Simulation summary

When Pb1 Te2 (I4/mcm, tetragonal) is calculated with r²SCAN+rVV10, the −ε′/ε″ (800 nm) is 0.00, the power reflection coefficient at 800 nm is 44 % and the 800 nm reflectivity contrast between light polarizations is 10 points.